Simulation summary

SevenNet-l3i5 (machine-learned potential) predicts that BaSbO3 (space group P-1) has a Debye temperature Θ_D from the average sound velocity of 324.3 K. HSE12s gives SrCO3 (space group R3m) a Debye temperature Θ_D from the average sound velocity of 414.9 K. rev-vdW-DF2 predicts that In2SeBr4 (space group I4/mmm) has a Debye temperature Θ_D from the average sound velocity of 130.7 K. DFT (PBEsol) predicts that orthorhombic Cu2SiSe3 (space group Cmc2_1) has a Debye temperature Θ_D from the average sound velocity of 293.6 K. DFT (PBEsol) gives Be2CuGaSe4 (space group I-42m) a Debye temperature Θ_D from the average sound velocity of 348.4 K. DFT (PBEsol) predicts that triclinic TiCu2BaO3Se (space group P1) has a Debye temperature Θ_D from the average sound velocity of 223.0 K. DFT (PBEsol) gives Sc3In2N5 (space group I4/mmm) a Debye temperature Θ_D from the average sound velocity of 660.6 K. DFT (PBEsol) predicts that tetragonal AlWV (space group I4mm) has a Debye temperature Θ_D from the average sound velocity of 421.4 K. DFT (PBEsol) gives tetragonal ScAgGeS4 (space group I-4) a Debye temperature Θ_D from the average sound velocity of 173.7 K. DFT (PBEsol) predicts that InGa2AlSb4 (space group Amm2) has a Debye temperature Θ_D from the average sound velocity of 236.3 K. DFT (PBEsol) predicts that tetragonal PtIrW2 (space group P4/mmm) has a Debye temperature Θ_D from the average sound velocity of 413.4 K. DFT (PBEsol) predicts that orthorhombic TiZrHf2N4 (space group Pmmm) has a Debye temperature Θ_D from the average sound velocity of 603.6 K. DFT (PBEsol) gives trigonal RhCdTlI6 (space group P312) a Debye temperature Θ_D from the average sound velocity of 104.6 K. DFT (PBEsol) predicts that rhombohedral ScCaSeS (space group R3m) has a Debye temperature Θ_D from the average sound velocity of 428.0 K. DFT (PBEsol) gives rhombohedral Zn3CdMgS5 (space group R3m) a Debye temperature Θ_D from the average sound velocity of 305.4 K. DFT (PBEsol) gives rhombohedral Ga2In2ScN5 (space group R3m) a Debye temperature Θ_D from the average sound velocity of 439.1 K.